Simulation summary

Nb₆RhIr (Pm-3, No. 200) by r²SCAN => energy of formation -0.4 eV per atom
Gd₂CSe (P6₃mc, No. 186) by GGA-PBE => net moment 0.0 μB per atom